r²SCAN run on Ni substituting for Ru at the Σ5 (210)[001] symmetric tilt grain boundary in CsCl-type RuAl, 0.84 solute atoms per nm² (remark: not checked against measurements; the solute's site lies off the boundary plane) finished: ΔE_seg, most stable site, referenced to the like site in bulk RuAl (negative for binding) = 0.12 eV